DFT results

Ni2Al3 [P-3m1], N trapped at a vacancy of Ni; PBEsol on rescaled r²SCAN geometries (remark: not checked against measurements; the lowest interstitial has a host atom off its site, which may take a high barrier to reach; in the undisturbed crystal it would dissolve less, bind to vacancies more strongly and perhaps move faster); log10 of the vacancies per host atom needed to trap half of the N (100 °C) -14.8; log10 of the vacancies per host atom needed to trap half of the N (400 °C) -7.9; log10 of the vacancies per host atom needed to trap half of the N (800 °C) -4.7